cubic cobalt in Fm3̄m, pair of hydrogen and oxygen interstitials, 108-site cell, pair separation 5.00 Å, no common host neighbours, H with 6 and O with 6 Co neighbours | DFT (r2SCAN) | magnetic moment of H 0.02 μB | magnetic moment of O 0.17 μB